First-principles data

Within PET-MAD-S 1.6 (machine-learned potential), Sr2ScTaO6 (P4/mmm, no. 123) (under uniaxial strain of +1.5% in the [001] direction) is found to have a V/N of 13.4 A^3/atom.
Within PET-OMat-S (machine-learned potential), Co6Pt2FeNi (Amm2, no. 38) is found to have a lowest zone-center optical phonon frequency (negative if imaginary) of 52.70 cm-1.